Calculated properties

Within rev-vdW-DF2, GeSiC in #8 is found to have a N(E) within ~0.4 eV of EF of 0.110 states/eV per atom. Within DFT-HSE06, the neutral Ni_Zn defect in NiCu₆Zn in #123 (calculated in a cell of 32 atoms) is found to have a N(E) within ~0.4 eV of EF of 0.239 states/eV per atom. Within rVV10, the La_Ta defect (site 2 of 2) in monoclinic tantalum(IV) telluride in #12 (11.1% La substitution) (remark: doubtful: the cells may differ in a second way, such as a distortion that only some of them made, so their differences needn't come from the stated change) is found to have a N(E) within ~0.4 eV of EF of 0.501 states/eV per atom. Within r2SCAN-L, Mn substituting for Cu in Ta4CuGa in I422 (1 in 4) is found to have a N(E) within ~0.4 eV of EF of 0.775 states/eV per atom. Within DFT-r2SCAN, the Al_Ge defect in Ni₅CuGe₂ in #55 (1 in every 8 substituted) is found to have a N(E) within ~0.4 eV of EF of 0.458 states/eV per atom. Ce₂CoIr₃B₄C₂ in #21 was studied in SG4, where its N(E) within ~0.4 eV of EF equals 1.036 states/eV per atom and its ΔE_mix vs. I4/mmm CeIr₂B₂C and I4/mmm CeCo₂B₂C equals 0.609 meV atom⁻¹. Within MS-B86bl, the neutral Rh_La defect in La₂Rh₃Al in #166 (calculated in a cell of 24 atoms) is found to have a N(E) within ~0.4 eV of EF of 0.505 states/eV per atom. The Rh_Ru defect in TaRuNi₄ in #216 (1 in every 4 substituted) was studied in OFR2, where its N(E) within ~0.4 eV of EF equals 1.147 states/eV per atom, its near-EF spin polarization equals -11.78 %, its net spin magnetisation per cell equals 4.947 Bohr magnetons and its maximum spin magnetic moment on a single atom equals 0.373 Bohr magnetons.